{"compound": "zirconium aluminum silicide Zr₅Al₂Si₃", "space_group": "#166", "method": "PET-OMat-S (machine-learned potential)", "bulk modulus [GPa]": 93}